Crystal & Symmetry & Case & Method & Remark & Result \\
\hline
AgCo & R$\bar{3}$m, No. 166 & - & DFT (PBEsol) & - & density 10.08 g/cm³; mean distance to the nearest neighbour 2.669 Å; lattice constant a 2.669 Å; mean distance from the Co site to its 12 nearest neighbours 2.689 Å \\
WMo$_{3}$Te$_{8}$ & Pmm2, No. 25 & - & r2SCAN+rVV10 & - & calculated band gap 0.89 eV \\
Hf$_{3}$SnO$_{8}$ & P$\bar{4}$m2, No. 115 & - & DFT (r2SCAN) & - & volume 11.1 Å³ per atom \\
BaGa$_{2}$ZrO$_{6}$ & P4/mmm, No. 123 & - & WC & - & volume 11.5 Å³ per atom \\
PbSi$_{3}$C$_{2}$Ge$_{2}$ & Cmm2, No. 35 & uniaxially strained by -2% along [001] & GFN1-xTB (tight binding) & - & volume 17.2 Å³ per atom \\
HfZr4N5 & R-3m & -1.5% uniaxial strain along [0001] & DFT (PBE) & - & density of states within about 0.2 eV of the Fermi level 0.355 states/eV per atom; uniaxial stress, positive in tension -4.385 GPa \\
FeCoO2 & P3m1 & +0.75% uniaxial strain along [0001] & DFT (PBEsol) & - & lattice constant a 3.047 Å; lattice constant c 13.99 Å; density 6.503 g/cm³; mean distance to the nearest neighbour 2.101 Å; shortest distance from Co to its first shell of neighbours 2.089 Å; longest distance from Co to its first shell of neighbours 2.123 Å \\
Ga$_{3}$PAs$_{2}$ & P3m1, No. 156 & +0.75% biaxial strain parallel to (0001) & SevenNet-0 (machine-learned potential) & - & energy relative to the unstrained cell 0.933 meV/atom; mean in-plane stress, positive in tension 0.871 GPa \\
InGaS$_{2}$ & P$\bar{6}$m2, No. 187 & - & PBE+D3 & - & hole mass (harmonic mean over directions) 0.352 m_e \\
Fe$_{2}$SbPSe$_{6}$ & - & 2D slab, +6% in-plane biaxial strain & r2SCAN+rVV10 & doubtful & ionization potential 4.88 eV \\
Al$_{6}$PAs$_{5}$ & Pm, No. 6 & -4.5% biaxial strain parallel to (001) & rSCAN & - & hole mass (harmonic mean over directions) 0.294 m_e \\
GaFeO$_{3}$ & R32, No. 155 & - & DFT (PBE) & not the ground state & volume 10.4 Å³ per atom \\
Pd$_{3}$Ir & C2/c, No. 15 & - & DFT (PBEsol) & - & density of states within about 0.2 eV of the Fermi level 1.502 states/eV per atom \\
LaOs3Si2 & P6/mmm & - & PET-OMat-S (machine-learned potential) & - & formation energy -0.41 eV per atom \\
Mn$_{3}$B & Cmcm, No. 63 & at the lattice parameters of Re$_{3}$B & DFT (PBEsol) & - & net magnetic moment 2.14 μB per atom \\
AgIn$_{3}$ & Immm, No. 71 & - & DFT (PBEsol) & - & formation energy 0.04 eV per atom \\